Computed values

r²SCAN+rVV10 shifted to the HSE06 gap run on Cs1 Cu1 P2 Rb4 (P63/mmc, hexagonal) finished: RI at 589 nm (polarization ⊥ c) = 2.97, refractive index nc at 589 nm = 3.69
r²SCAN shifted to the HSE06 gap run on Na3 O6 Sc1 Y2 (C2/m, monoclinic) finished: n(589 nm, E ⊥ ab) = 1.77, refractive index along the a axis at 589 nm = 1.87, b-axis refractive index at 589 nm = 1.87
r²SCAN shifted to the HSE06 gap run on Bi1 F15 Zr3 (P-1, triclinic) finished: refractive index at 589 nm in a direction 40° from the b axis = 1.62, index of refraction at 589 nm along a principal axis tilted 20° from a = 1.63, refractive index at 589 nm in a direction 58° from the b axis = 1.64
r²SCAN shifted to the HSE06 gap run on Ac1 O3 Pt1 Rb1 (C2/m, monoclinic) finished: principal refractive index at 589 nm (axis inclined 4° to c) = 2.08, principal refractive index at 589 nm (axis close to the bc-plane normal) = 2.20, b-axis refractive index at 589 nm = 2.34
r²SCAN shifted to the HSE06 gap run on Ba1 Li1 Lu1 O3 (Cmcm, orthorhombic) finished: refractive index along the a axis at 589 nm = 1.96, b-axis refractive index at 589 nm = 1.93, refractive index nc at 589 nm = 1.92
r²SCAN+rVV10 shifted to the HSE06 gap run on Cl6 La1 Nd1 (P-6, hexagonal) finished: RI at 589 nm (polarization ⊥ c) = 1.91, refractive index nc at 589 nm = 1.95
r²SCAN shifted to the HSE06 gap run on C1 N2 Pm2 S2 (C2/m, monoclinic) finished: b-axis refractive index at 589 nm = 2.23, principal refractive index at 589 nm (axis inclined 21° to c) = 2.29, index of refraction at 589 nm along a principal axis tilted 13° from a = 2.63
r²SCAN+rVV10 shifted to the HSE06 gap run on C14H14Cl4O (P-1, triclinic) finished: refractive index at 589 nm in a direction 36° from the b axis = 1.70, index of refraction at 589 nm along a principal axis tilted 36° from a = 1.73, principal refractive index at 589 nm (axis inclined 3° to c) = 1.77
r²SCAN shifted to the HSE06 gap run on B9 Rb4 Se9 (P-1, triclinic) finished: index of refraction at 589 nm along a principal axis tilted 11° from a = 2.09, principal refractive index at 589 nm (axis inclined 40° to c) = 2.11, refractive index at 589 nm in a direction 41° from the b axis = 2.12
r²SCAN+rVV10 shifted to the HSE06 gap run on ordered Sr0.5Ca0.5CeAs2 (P2/m, monoclinic) finished: refractive index nc at 589 nm = 3.32, b-axis refractive index at 589 nm = 3.28, refractive index at 589 nm normal to the bc plane = 3.03
r²SCAN+U shifted to the HSE06 gap run on low-temperature orthorhombic La2NiO4 finished: refractive index along the a axis at 589 nm = 2.15, b-axis refractive index at 589 nm = 2.23, refractive index nc at 589 nm = 2.18
r²SCAN shifted to the HSE06 gap run on Cr1 Na1 S1 Se1 (R3m, rhombohedral) finished: RI at 589 nm (polarization ⊥ c) = 3.20, refractive index nc at 589 nm = 2.75
r²SCAN shifted to the HSE06 gap run on F6 Rb2 Sb1 Tl1 (R3, rhombohedral) finished: RI at 589 nm (polarization ⊥ c) = 1.67, refractive index nc at 589 nm = 1.64
r²SCAN+rVV10 shifted to the HSE06 gap run on Ge2 S2 Te1 (Cc, monoclinic) finished: principal refractive index at 589 nm (axis inclined 63° to c) = 2.66, index of refraction at 589 nm along a principal axis tilted 18° from a = 3.02, b-axis refractive index at 589 nm = 3.40
r²SCAN shifted to the HSE06 gap run on cesium monouranate (I4/mmm, tetragonal) finished: RI at 589 nm (polarization ⊥ c) = 1.93, refractive index nc at 589 nm = 1.94
r²SCAN+rVV10 shifted to the HSE06 gap run on nitromagnesite (Mg(NO3)2·6H2O) finished: principal refractive index at 589 nm (axis inclined 18° to c) = 1.38, index of refraction at 589 nm along a principal axis tilted 13° from a = 1.58, b-axis refractive index at 589 nm = 1.59; vs expt.: refractive index 1.506 (nitromagnesite, at 589 nm, greatest principal value)
r²SCAN shifted to the HSE06 gap run on Ag2 Eu1 S4 Sn1 (I222, orthorhombic) finished: refractive index along the a axis at 589 nm = 2.76, b-axis refractive index at 589 nm = 2.73, refractive index nc at 589 nm = 2.55
r²SCAN+rVV10 shifted to the HSE06 gap run on rhombohedral GST124 finished: RI at 589 nm (polarization ⊥ c) = 4.46, refractive index nc at 589 nm = 5.74; vs expt.: GeSb2Te4 (amorphous): refractive index 4.1 (film, at 650 nm); GeSb2Te4 (rock salt, Fm-3m): refractive index 3.6 (film, at 650 nm)
r²SCAN+rVV10 shifted to the HSE06 gap run on Sr2HfCl8 (C2/m) finished: b-axis refractive index at 589 nm = 1.77, principal refractive index at 589 nm (axis inclined 13° to c) = 1.79, index of refraction at 589 nm along a principal axis tilted 24° from a = 1.82
r²SCAN+U+rVV10 shifted to the HSE06 gap run on Cd1 Cl5 Mn1 Na1 (C2/c, monoclinic) finished: refractive index at 589 nm normal to the bc plane = 1.75, b-axis refractive index at 589 nm = 1.77, refractive index nc at 589 nm = 1.77
r²SCAN+rVV10 shifted to the HSE06 gap run on ordered In0.5Al0.5S (C2/c, monoclinic) finished: refractive index nc at 589 nm = 2.62, refractive index at 589 nm normal to the bc plane = 2.80, b-axis refractive index at 589 nm = 2.90
r²SCAN+rVV10 shifted to the HSE06 gap run on Bi1 Cs4 Pm3 S8 (R-3m, rhombohedral) finished: RI at 589 nm (polarization ⊥ c) = 2.47, refractive index nc at 589 nm = 2.32
r²SCAN+rVV10 shifted to the HSE06 gap run on BaAg2SnTe3Se (P1) finished: principal refractive index at 589 nm (axis inclined 35° to c) = 3.13, principal refractive index at 589 nm (axis inclined 55° to c) = 3.34, refractive index at 589 nm in a direction 38° from the b axis = 3.81
r²SCAN shifted to the HSE06 gap run on O3 Pt2 Rb1 (R-3m, rhombohedral) finished: RI at 589 nm (polarization ⊥ c) = 2.59, refractive index nc at 589 nm = 2.02
r²SCAN+rVV10 shifted to the HSE06 gap run on Rb3CePu2Te6 (C2/m) finished: n(589 nm, E ⊥ ab) = 2.25, index of refraction at 589 nm along a principal axis tilted 30° from a = 2.49, refractive index at 589 nm in a direction 30° from the b axis = 2.51
r²SCAN+rVV10 shifted to the HSE06 gap run on C10H11BrClNO3 (P21, monoclinic) finished: index of refraction at 589 nm along a principal axis tilted 35° from a = 1.60, b-axis refractive index at 589 nm = 1.80, principal refractive index at 589 nm (axis inclined 33° to c) = 1.90
r²SCAN+U shifted to the HSE06 gap run on K3 O8 Si2 U1 (P-3m1, trigonal) finished: RI at 589 nm (polarization ⊥ c) = 1.75, refractive index nc at 589 nm = 1.76
r²SCAN+U shifted to the HSE06 gap run on Bi2 Mn1 O6 Sn1 (R3, rhombohedral) finished: RI at 589 nm (polarization ⊥ c) = 2.37, refractive index nc at 589 nm = 2.31
r²SCAN+rVV10 shifted to the HSE06 gap run on S2 Se2 Tl2 U1 (Immm, orthorhombic) finished: refractive index along the a axis at 589 nm = 3.45, b-axis refractive index at 589 nm = 3.27, refractive index nc at 589 nm = 3.27
r²SCAN+U+rVV10 shifted to the HSE06 gap run on Rb3Mn2I2Br5 (I4/mmm) finished: RI at 589 nm (polarization ⊥ c) = 1.89, refractive index nc at 589 nm = 1.92
r²SCAN shifted to the HSE06 gap run on N3 Rb3 Tc1 (P21/c, monoclinic) finished: principal refractive index at 589 nm (axis inclined 30° to c) = 2.08, b-axis refractive index at 589 nm = 2.33, index of refraction at 589 nm along a principal axis tilted 35° from a = 2.62
r²SCAN+rVV10 shifted to the HSE06 gap run on RbSi3As3 (Pbam) finished: refractive index along the a axis at 589 nm = 3.20, b-axis refractive index at 589 nm = 3.04, refractive index nc at 589 nm = 3.45